formula, symmetry, functional, remark, computed smallest valence-to-conduction band gap at the same k-point [eV]
CuAu-ordered Ga₀.₅Al₀.₅N, -, HSE06@PBE, -, 3.949
Na3As, P63/mmc, DFT (PBE), doubtful: the gap is so narrow that the bands may be crossed or inverted, 0.137